First-principles data

Compound & Space group & System & Theory & Remark & Result \\
\hline
brannerite-type zinc metavanadate & - & Ni atom occupying a Zn lattice site & r²SCAN with HSE06 band edges & - & charge-state transition level (0/-1) under the CBM 0.48 eV \\
Nb2Ca4O9 & P2_1/c, #14 & Cl atom occupying an O lattice site, crystallographic site 4e, x/a = 0.17, y/b = 0.17, z/c = 0.55 & r²SCAN with HSE06 band edges & further charges may be stable & charge-state transition level (+1/0) under the CBM 0.56 eV \\